Relaxed structures from a DFT study of interstitial C at the C core of the Frank partial of vacancy type in SiC (P63mc)

They can include metastable forms and reference structures, such as a clean host or a free molecule. Learned potentials proposed many of the starting structures, and made any amorphous part.

The defect in the dipole's cell (C361Si360), relaxed in r2SCAN:
721
Lattice="15.9459 -19.0004 0.0069 16.0182 19.0004 0.1043 0 0 12.3107" pbc="T T T"
C 15.934 -9.073 0.032
Si 19.471 -8.433 0.049
C 14.197 -6.488 0.048
C 21.25 -8.994 0.052
C 19.48 -6.546 0.069
Si 15.983 -5.93 0.065
Si 21.235 -5.866 0.073
C 16.036 -4.06 0.097
C 21.255 -4 0.091
C 10.728 -3.723 0.052
Si 17.801 -3.438 0.104
Si 12.574 -3.347 0.085
C 17.888 -1.566 0.141
C 12.785 -1.53 0.133
Si 11.112 -0.874 0.134
Si 16.15 -0.937 0.145
Si 21.364 -0.914 0.146
C 9.017 2.884 0.117
C 14.301 3.409 0.146
C 19.496 3.421 0.149
Si 10.76 3.762 0.135
Si 21.251 3.991 0.144
Si 16.039 4.056 0.142
C 10.696 5.612 0.106
Si 7.111 5.755 0.063
C 16.014 5.929 0.117
C 21.277 5.852 0.106
Si 12.464 6.379 0.11
Si 17.773 6.57 0.112
C 7.123 7.659 0.062
C 12.469 8.255 0.092
C 17.767 8.462 0.091
Si 10.659 8.682 0.082
Si 15.991 9.078 0.09
C 10.661 10.563 0.064
C 11.197 0.92 0.185
C 16.141 0.928 0.178
Si 14.408 1.549 0.182
Si 19.546 1.551 0.213
C 21.281 0.916 0.298
Si 9.426 1.098 0.273
Si 6.376 0.328 1.328
C 25.258 0.462 1.347
Si 4.449 -2.305 1.448
C 4.48 -0.347 1.383
Si 0.777 0.322 1.44
C 16.774 -16.753 1.481
C 18.613 -14.199 1.529
C 13.23 -14.036 1.507
Si 15.028 -13.488 1.52
C 15.04 -11.569 1.547
C 9.729 -11.096 1.523
Si 13.284 -10.821 1.54
C 7.943 -8.385 1.51
Si 11.513 -8.147 1.543
C 6.161 -5.673 1.492
Si 7.967 -5.216 1.485
C 8.002 -3.291 1.458
C 2.617 -2.903 1.461
Si 24.231 -1.104 1.538
C 30.883 -0.307 1.547
Si 27.183 0.532 1.483
C 6.305 2.349 1.493
Si 2.656 2.877 1.484
Si 20.4 -13.512 1.554
C 20.398 -11.583 1.577
Si 18.604 -10.994 1.565
C 18.596 -9.095 1.582
C 13.265 -8.93 1.557
C 23.922 -8.747 1.6
Si 16.828 -8.456 1.578
Si 22.116 -8.305 1.596
C 16.844 -6.567 1.601
C 22.117 -6.437 1.609
C 11.52 -6.265 1.56
Si 18.611 -5.937 1.611
Si 13.341 -5.833 1.591
Si 23.864 -5.712 1.6
C 18.65 -4.064 1.637
C 13.404 -3.984 1.632
C 23.844 -3.892 1.597
Si 15.191 -3.419 1.642
Si 20.4 -3.405 1.638
Si 9.847 -3.039 1.59
Si 25.497 -2.978 1.593
C 29.104 -2.935 1.571
C 27.362 2.522 1.568
Si 29.183 3.027 1.583
Si 8.033 3.318 1.63
Si 23.878 3.802 1.578
C 8.025 5.227 1.61
C 23.933 5.649 1.592
Si 25.753 6.006 1.606
Si 9.776 6.102 1.637
Si 20.416 6.509 1.643
C 9.795 7.984 1.622
Si 7.979 8.376 1.603
C 15.123 8.422 1.632
C 20.416 8.39 1.624
Si 23.993 8.725 1.614
Si 13.329 8.942 1.628
Si 18.653 9.074 1.626
C 13.317 10.841 1.607
C 18.636 10.97 1.608
Si 11.508 11.297 1.601
Si 22.2 11.416 1.61
Si 16.854 11.631 1.607
C 11.492 13.212 1.59
C 16.833 13.553 1.588
Si 13.212 14.086 1.583
Si 18.63 14.171 1.588
Si 14.964 16.753 1.562
C 15.298 -1.556 1.687
C 20.499 -1.544 1.679
C 10.125 -1.232 1.655
Si 13.574 -0.919 1.703
Si 18.741 -0.938 1.686
C 9.144 -0.122 1.665
C 13.587 0.923 1.739
C 18.705 0.927 1.742
Si 16.969 1.561 1.719
C 11.685 3.322 1.691
C 16.901 3.438 1.685
C 22.094 3.36 1.687
Si 13.418 3.989 1.682
Si 18.646 4.055 1.684
C 13.375 5.841 1.654
C 18.643 5.931 1.655
Si 15.128 6.536 1.652
Si 11.847 1.505 1.769
Si 22.171 1.515 1.876
C 8.003 0.11 2.391
Si 24.479 1.276 2.833
C 6.958 -0.708 2.93
Si 3.536 0.3 2.949
C 14.034 -16.692 3.013
Si 15.867 -16.098 3.025
Si 12.38 -13.296 3.05
Si 8.844 -7.849 3.05
C 8.83 -5.95 3.037
Si 5.279 -4.979 3.025
C 5.285 -3.069 3.001
Si 7.107 -2.602 2.993
C 1.694 -0.329 2.974
C 28.054 -0.27 3.045
C 3.569 2.236 3.021
Si 5.38 2.924 3.043
C 15.909 -14.172 3.055
Si 17.709 -13.556 3.071
C 17.714 -11.636 3.098
C 12.382 -11.383 3.075
Si 15.94 -10.969 3.091
Si 21.261 -10.883 3.124
Si 10.636 -10.568 3.065
C 15.934 -9.074 3.11
C 21.25 -8.995 3.13
C 10.599 -8.676 3.076
Si 14.177 -8.366 3.103
Si 19.471 -8.434 3.127
Si 24.796 -8.042 3.14
C 14.197 -6.488 3.127
C 19.481 -6.547 3.147
C 24.798 -6.171 3.138
Si 15.983 -5.93 3.143
Si 10.66 -5.574 3.101
Si 26.519 -5.27 3.135
C 10.71 -3.71 3.146
Si 22.993 -3.317 3.135
C 26.491 -3.341 3.129
Si 28.153 -2.335 3.104
C 23.16 -1.421 3.109
Si 29.952 0.355 3.082
C 24.698 3.094 3.096
Si 26.542 3.326 3.116
C 5.374 4.883 3.09
C 26.6 5.249 3.141
Si 7.111 5.751 3.142
Si 23.075 6.331 3.142
C 7.124 7.657 3.141
C 10.661 10.562 3.142
C 21.298 10.844 3.15
C 15.97 10.978 3.149
Si 14.171 11.551 3.144
Si 19.525 11.574 3.148
C 14.14 13.491 3.126
C 19.502 13.482 3.131
Si 15.92 14.184 3.124
C 15.89 16.113 3.106
Si 17.711 16.745 3.1
Si 21.236 -5.866 3.15
C 16.036 -4.06 3.176
C 21.255 -4 3.169
Si 17.8 -3.438 3.182
Si 12.551 -3.336 3.174
C 17.884 -1.565 3.22
C 12.698 -1.509 3.243
Si 16.145 -0.935 3.228
Si 21.365 -0.914 3.224
C 8.998 2.932 3.197
C 14.3 3.409 3.226
C 19.497 3.422 3.227
Si 10.741 3.768 3.217
Si 21.252 3.991 3.221
Si 16.038 4.056 3.22
C 10.693 5.618 3.184
C 16.012 5.929 3.195
C 21.277 5.852 3.184
Si 12.461 6.38 3.188
Si 17.772 6.57 3.19
C 23.076 8.205 3.151
C 12.468 8.256 3.17
C 17.767 8.461 3.169
Si 10.658 8.681 3.16
Si 21.319 8.955 3.16
Si 15.99 9.076 3.168
Si 10.986 -0.868 3.281
C 10.988 0.918 3.323
C 16.136 0.93 3.258
Si 14.401 1.549 3.266
Si 19.547 1.551 3.291
C 21.282 0.916 3.375
Si 9.145 1.119 3.478
Si 6.187 0.186 4.415
C 25.259 0.461 4.424
C 7.983 -3.355 4.536
C 2.595 -2.919 4.543
Si 4.414 -2.336 4.529
C 4.388 -0.383 4.5
Si 0.77 0.321 4.522
C 16.771 -16.754 4.561
C 18.611 -14.2 4.608
C 13.23 -14.037 4.584
Si 15.028 -13.488 4.598
Si 20.399 -13.512 4.634
C 15.039 -11.569 4.624
C 9.729 -11.097 4.601
Si 18.604 -10.995 4.643
Si 13.284 -10.822 4.618
C 13.264 -8.93 4.635
C 7.942 -8.388 4.588
Si 11.512 -8.147 4.621
C 11.519 -6.265 4.638
C 6.152 -5.689 4.569
Si 7.961 -5.246 4.569
C 29.102 -2.936 4.649
Si 24.232 -1.104 4.615
C 30.879 -0.308 4.627
Si 27.183 0.531 4.561
C 6.319 2.275 4.569
C 27.362 2.522 4.645
Si 2.651 2.876 4.565
Si 14.961 16.752 4.642
C 20.397 -11.584 4.656
C 18.596 -9.095 4.66
C 23.922 -8.747 4.678
Si 16.828 -8.457 4.655
Si 22.116 -8.305 4.674
C 16.845 -6.568 4.679
C 22.117 -6.438 4.686
Si 18.611 -5.937 4.689
Si 13.34 -5.832 4.667
Si 23.864 -5.712 4.677
C 18.651 -4.064 4.714
C 13.4 -3.982 4.707
C 23.845 -3.892 4.674
Si 15.186 -3.418 4.718
Si 20.401 -3.405 4.716
Si 9.801 -3.019 4.684
Si 25.498 -2.979 4.67
Si 29.183 3.027 4.661
Si 8.023 3.32 4.716
Si 23.879 3.802 4.656
C 8.018 5.228 4.699
C 23.933 5.648 4.669
C 13.372 5.84 4.731
C 18.643 5.931 4.733
Si 25.753 6.005 4.684
Si 9.774 6.101 4.718
Si 15.127 6.535 4.73
Si 20.416 6.509 4.721
C 9.794 7.983 4.702
Si 7.979 8.375 4.683
C 15.122 8.421 4.71
C 20.417 8.39 4.703
Si 23.993 8.724 4.692
Si 13.329 8.941 4.706
Si 18.653 9.073 4.706
C 13.317 10.84 4.686
C 18.635 10.968 4.692
Si 11.508 11.297 4.679
Si 22.195 11.408 4.69
Si 16.851 11.628 4.686
C 11.492 13.211 4.668
C 16.826 13.547 4.669
Si 13.211 14.085 4.662
Si 18.62 14.159 4.666
C 15.283 -1.553 4.761
C 20.499 -1.544 4.756
C 9.925 -1.18 4.838
Si 13.554 -0.916 4.781
Si 18.741 -0.937 4.762
C 13.559 0.927 4.802
C 18.705 0.928 4.819
Si 11.81 1.503 4.843
Si 16.969 1.563 4.794
C 11.68 3.32 4.763
C 16.902 3.439 4.761
C 22.095 3.361 4.764
Si 13.413 3.989 4.758
Si 18.646 4.056 4.761
Si 22.174 1.515 4.952
C 8.742 -0.066 5.132
C 7.262 -0.552 5.738
Si 24.48 1.276 5.909
Si 7.166 -2.516 6.017
Si 3.512 0.296 6.045
C 14.034 -16.692 6.092
Si 15.865 -16.098 6.104
C 15.908 -14.172 6.133
Si 17.707 -13.555 6.149
Si 12.38 -13.297 6.127
Si 10.636 -10.569 6.143
Si 8.845 -7.854 6.13
C 8.831 -5.959 6.117
Si 5.303 -4.955 6.101
C 5.33 -3.012 6.072
C 1.682 -0.33 6.064
C 28.053 -0.271 6.124
C 3.568 2.233 6.099
Si 5.389 2.908 6.118
C 17.714 -11.636 6.175
C 12.382 -11.383 6.152
Si 15.94 -10.969 6.168
Si 21.26 -10.882 6.202
C 15.934 -9.074 6.187
C 21.25 -8.995 6.208
C 10.599 -8.678 6.154
Si 14.177 -8.366 6.18
Si 19.472 -8.434 6.204
Si 24.796 -8.042 6.218
C 14.197 -6.488 6.203
C 19.482 -6.547 6.224
C 24.798 -6.171 6.216
Si 15.984 -5.93 6.219
Si 21.236 -5.866 6.228
Si 10.659 -5.573 6.176
Si 26.518 -5.271 6.213
C 21.256 -4 6.246
C 10.705 -3.707 6.218
Si 12.548 -3.336 6.248
Si 22.994 -3.317 6.212
C 26.491 -3.341 6.207
Si 28.153 -2.335 6.183
C 23.161 -1.421 6.185
Si 29.951 0.355 6.162
C 24.697 3.094 6.174
Si 26.542 3.326 6.194
C 5.375 4.873 6.165
C 26.6 5.249 6.218
Si 7.109 5.751 6.225
Si 23.075 6.331 6.22
C 7.123 7.657 6.221
C 23.076 8.205 6.23
C 12.467 8.253 6.248
C 17.767 8.461 6.249
Si 10.658 8.681 6.239
Si 21.32 8.955 6.24
Si 15.99 9.076 6.246
C 10.661 10.562 6.22
C 21.299 10.843 6.231
C 15.97 10.978 6.229
Si 14.17 11.55 6.222
Si 19.533 11.582 6.226
C 14.14 13.491 6.205
C 19.518 13.501 6.208
Si 15.918 14.184 6.204
C 15.887 16.112 6.186
Si 17.706 16.744 6.183
C 16.035 -4.06 6.25
Si 17.8 -3.438 6.258
C 17.881 -1.565 6.294
C 12.688 -1.51 6.318
Si 16.142 -0.935 6.299
Si 21.367 -0.914 6.3
C 16.131 0.931 6.327
Si 14.393 1.551 6.331
C 8.985 2.866 6.273
C 14.299 3.41 6.299
C 19.498 3.422 6.303
Si 10.734 3.746 6.293
Si 21.253 3.992 6.299
Si 16.038 4.057 6.295
C 10.688 5.604 6.262
C 16.012 5.93 6.272
C 21.278 5.852 6.262
Si 12.458 6.375 6.266
Si 17.772 6.57 6.268
Si 10.972 -0.871 6.352
C 11.041 0.918 6.414
Si 19.551 1.552 6.366
C 21.285 0.916 6.452
Si 9.219 1.023 6.55
Si 6.351 0.237 7.415
C 4.482 -0.356 7.534
C 25.257 0.462 7.502
C 16.772 -16.753 7.64
C 6.161 -5.675 7.646
Si 7.967 -5.225 7.636
C 7.995 -3.318 7.591
C 2.618 -2.903 7.617
Si 4.448 -2.306 7.6
Si 0.769 0.322 7.605
Si 27.182 0.532 7.64
C 6.344 2.289 7.649
Si 2.654 2.878 7.642
C 18.611 -14.199 7.685
C 13.229 -14.037 7.662
Si 15.027 -13.487 7.675
Si 20.4 -13.516 7.71
C 15.039 -11.569 7.702
C 20.397 -11.586 7.732
C 9.729 -11.097 7.679
Si 18.604 -10.995 7.72
Si 13.284 -10.822 7.695
C 18.597 -9.096 7.737
C 13.264 -8.93 7.712
Si 16.829 -8.457 7.732
C 7.942 -8.387 7.667
Si 11.513 -8.146 7.698
C 11.52 -6.264 7.714
Si 13.341 -5.832 7.743
Si 25.497 -2.978 7.748
C 29.102 -2.935 7.728
Si 24.232 -1.104 7.693
C 30.878 -0.307 7.708
C 27.362 2.522 7.723
Si 29.182 3.027 7.739
Si 23.878 3.802 7.734
C 23.933 5.648 7.747
C 11.492 13.212 7.746
C 16.835 13.554 7.746
Si 13.212 14.086 7.74
Si 18.632 14.172 7.743
Si 14.961 16.753 7.722
C 23.923 -8.747 7.756
Si 22.117 -8.305 7.751
C 16.846 -6.568 7.755
C 22.117 -6.437 7.764
Si 18.612 -5.938 7.765
Si 23.864 -5.712 7.755
C 18.652 -4.065 7.789
C 13.402 -3.983 7.781
C 23.844 -3.891 7.752
Si 15.188 -3.418 7.793
Si 20.402 -3.405 7.792
Si 9.817 -3.011 7.763
C 15.287 -1.554 7.833
C 20.502 -1.545 7.83
Si 18.745 -0.937 7.835
Si 8.036 3.309 7.788
C 11.686 3.323 7.838
C 16.904 3.439 7.836
C 22.094 3.36 7.842
Si 13.417 3.992 7.833
Si 18.648 4.056 7.837
C 8.026 5.219 7.773
C 13.374 5.842 7.808
C 18.644 5.932 7.81
Si 25.753 6.005 7.761
Si 9.775 6.098 7.794
Si 15.128 6.537 7.807
Si 20.417 6.509 7.799
C 9.795 7.981 7.779
Si 7.979 8.375 7.76
C 15.122 8.422 7.789
C 20.417 8.391 7.782
Si 23.993 8.724 7.771
Si 13.328 8.941 7.783
Si 18.654 9.077 7.784
C 13.316 10.84 7.764
C 18.638 10.975 7.769
Si 11.508 11.297 7.757
Si 22.199 11.415 7.767
Si 16.854 11.632 7.764
C 9.954 -1.178 7.929
Si 13.56 -0.915 7.851
C 13.582 0.928 7.88
C 18.71 0.928 7.89
Si 11.841 1.508 7.92
Si 16.975 1.563 7.862
Si 22.172 1.515 8.031
C 8.772 -0.07 8.204
C 7.289 -0.553 8.794
Si 24.478 1.277 8.988
C 5.345 -2.999 9.147
Si 7.182 -2.504 9.086
C 1.712 -0.323 9.131
Si 3.564 0.307 9.104
C 14.033 -16.691 9.169
Si 15.865 -16.097 9.181
C 15.908 -14.171 9.211
Si 17.707 -13.554 9.226
Si 12.38 -13.296 9.205
C 12.382 -11.382 9.23
Si 15.94 -10.969 9.246
Si 10.635 -10.567 9.22
C 10.598 -8.676 9.23
Si 8.845 -7.846 9.205
C 8.833 -5.945 9.19
Si 5.311 -4.944 9.178
C 28.052 -0.27 9.202
Si 29.95 0.356 9.24
C 3.582 2.24 9.173
Si 5.401 2.913 9.196
C 5.378 4.876 9.241
C 17.713 -11.635 9.253
Si 21.261 -10.883 9.278
C 15.935 -9.074 9.265
C 21.251 -8.995 9.285
Si 14.178 -8.367 9.256
Si 19.472 -8.434 9.282
Si 24.796 -8.041 9.296
C 14.199 -6.49 9.278
C 19.481 -6.546 9.302
C 24.798 -6.171 9.294
Si 15.985 -5.931 9.295
Si 21.236 -5.866 9.305
Si 10.663 -5.571 9.253
Si 26.518 -5.27 9.291
C 16.039 -4.062 9.324
C 21.255 -4 9.324
C 10.716 -3.706 9.295
Si 17.803 -3.439 9.333
Si 12.558 -3.337 9.324
Si 22.993 -3.317 9.29
C 26.491 -3.341 9.285
Si 28.153 -2.334 9.261
C 23.16 -1.421 9.264
C 8.997 2.866 9.349
C 24.697 3.095 9.252
Si 26.542 3.327 9.272
C 26.6 5.249 9.296
C 10.69 5.607 9.339
Si 7.114 5.749 9.299
C 16.015 5.932 9.349
C 21.277 5.852 9.34
Si 23.075 6.332 9.298
Si 12.46 6.376 9.343
Si 17.774 6.572 9.345
C 7.124 7.655 9.297
C 23.076 8.206 9.308
C 12.467 8.254 9.326
C 17.768 8.464 9.326
Si 10.658 8.681 9.316
Si 21.321 8.958 9.317
Si 15.992 9.079 9.323
C 10.661 10.562 9.298
C 21.302 10.849 9.308
C 15.972 10.982 9.306
Si 14.172 11.552 9.299
Si 19.536 11.588 9.304
C 14.143 13.493 9.282
C 19.526 13.509 9.286
Si 15.924 14.188 9.281
C 15.897 16.117 9.262
Si 17.722 16.752 9.258
C 17.893 -1.567 9.367
C 12.71 -1.511 9.393
Si 11.001 -0.865 9.428
Si 16.159 -0.936 9.368
Si 21.365 -0.914 9.378
C 16.155 0.93 9.397
Si 14.427 1.554 9.397
Si 19.546 1.551 9.444
C 14.307 3.413 9.373
C 19.496 3.422 9.382
Si 10.743 3.75 9.368
Si 21.251 3.991 9.377
Si 16.043 4.059 9.371
C 11.071 0.924 9.484
C 21.282 0.915 9.53
Si 9.249 1.028 9.614
Si 6.365 0.244 10.503
C 4.498 -0.351 10.612
C 25.257 0.462 10.58
C 16.775 -16.751 10.714
C 13.23 -14.036 10.74
C 7.944 -8.382 10.744
C 6.165 -5.668 10.724
Si 7.971 -5.215 10.714
C 8.005 -3.304 10.672
C 2.626 -2.898 10.695
Si 4.458 -2.299 10.678
Si 0.783 0.325 10.676
Si 27.181 0.532 10.717
C 6.35 2.299 10.731
Si 2.656 2.88 10.716
C 18.612 -14.197 10.76
Si 15.028 -13.487 10.753
Si 20.399 -13.509 10.783
C 15.039 -11.569 10.78
C 20.396 -11.582 10.807
C 9.729 -11.096 10.756
Si 18.603 -10.994 10.797
Si 13.284 -10.822 10.773
C 18.596 -9.094 10.815
C 13.265 -8.93 10.789
C 23.923 -8.747 10.833
Si 16.828 -8.456 10.81
Si 22.116 -8.305 10.829
Si 11.514 -8.149 10.774
C 16.844 -6.567 10.833
C 22.117 -6.437 10.842
C 11.524 -6.269 10.788
Si 18.611 -5.937 10.843
Si 13.344 -5.837 10.818
Si 23.864 -5.712 10.833
C 23.844 -3.891 10.83
Si 9.83 -3.009 10.838
Si 25.497 -2.978 10.826
C 29.105 -2.934 10.804
Si 24.231 -1.104 10.771
C 30.885 -0.306 10.781
C 27.362 2.522 10.801
Si 29.183 3.027 10.816
Si 23.878 3.802 10.811
C 23.933 5.649 10.825
Si 25.753 6.006 10.839
Si 7.98 8.376 10.837
Si 23.993 8.727 10.848
C 13.317 10.841 10.841
C 18.64 10.978 10.845
Si 11.508 11.298 10.834
Si 22.201 11.421 10.844
Si 16.856 11.634 10.841
C 11.493 13.212 10.823
C 16.838 13.557 10.823
Si 13.213 14.087 10.817
Si 18.636 14.177 10.821
Si 14.966 16.755 10.797
C 18.65 -4.064 10.869
C 13.412 -3.99 10.853
Si 15.197 -3.421 10.868
Si 20.4 -3.405 10.871
C 15.32 -1.559 10.901
C 20.5 -1.545 10.91
Si 13.606 -0.916 10.909
Si 18.742 -0.938 10.916
C 13.634 0.927 10.936
Si 16.971 1.561 10.947
Si 8.043 3.313 10.86
C 11.701 3.333 10.911
C 16.901 3.438 10.916
C 22.094 3.36 10.92
Si 13.428 3.998 10.909
Si 18.646 4.055 10.916
C 8.028 5.221 10.85
C 13.379 5.846 10.886
C 18.643 5.931 10.888
Si 9.778 6.099 10.871
Si 15.131 6.539 10.884
Si 20.417 6.51 10.877
C 9.795 7.982 10.857
C 15.124 8.424 10.865
C 20.417 8.392 10.859
Si 13.329 8.942 10.86
Si 18.655 9.079 10.861
C 9.985 -1.175 10.998
C 18.706 0.927 10.973
Si 11.915 1.523 10.96
Si 22.171 1.515 11.109
C 8.807 -0.063 11.265
C 7.315 -0.532 11.888
Si 24.478 1.277 12.066
C 14.035 -16.691 12.246
C 5.35 -2.992 12.228
Si 7.188 -2.486 12.173
C 1.711 -0.323 12.205
Si 3.564 0.309 12.181
C 3.576 2.243 12.246
Si 15.867 -16.097 12.258
C 15.909 -14.172 12.288
Si 17.709 -13.555 12.303
Si 12.38 -13.296 12.283
C 17.714 -11.635 12.33
C 12.382 -11.382 12.308
Si 15.94 -10.969 12.324
Si 10.636 -10.566 12.298
C 10.599 -8.675 12.308
Si 14.177 -8.366 12.335
Si 8.845 -7.844 12.283
C 8.833 -5.942 12.269
Si 10.668 -5.579 12.325
Si 5.313 -4.939 12.257
Si 28.154 -2.334 12.337
C 23.159 -1.421 12.342
C 28.054 -0.27 12.278
Si 29.954 0.356 12.315
Si 5.383 2.933 12.269
C 24.697 3.095 12.329
Si 26.542 3.327 12.349
C 5.374 4.89 12.312
C 15.896 16.117 12.338
Si 17.721 16.752 12.334
Si 21.26 -10.882 12.355
Si 24.796 -8.041 12.373
C 24.798 -6.171 12.371
Si 26.519 -5.27 12.368
Si 22.992 -3.317 12.368
C 26.491 -3.34 12.362
C 26.599 5.249 12.374
Si 23.075 6.332 12.375
C 23.076 8.206 12.384
Si 21.32 8.958 12.393
C 21.302 10.849 12.384
C 15.971 10.981 12.382
Si 14.172 11.552 12.376
Si 19.536 11.588 12.381
C 14.143 13.493 12.358
C 19.527 13.51 12.365
Si 15.923 14.188 12.357
